Simulation summary

compound; symmetry; case; functional; remark; substitutional energy [eV]
Ge2TaV2Zr; P4mm; Ti_Zr, 1/4 substitution; hybrid DFT (HSE06); -; 0.4
Cu8Mg3Y; Cm; Ag_Cu (site 1 of 4), 1/24 substitution; BEEF-vdW; doubtful: it includes the strain energy of another functional's geometry; 0.3
Ga4V2Zr; I4/mmm; Hf_Zr, 1/4 substitution; DFT (r2SCAN); -; 0.4
AsLa2Pt3; Fmmm; P_As, 1/6 substitution; DFT (r2SCAN); -; -0.4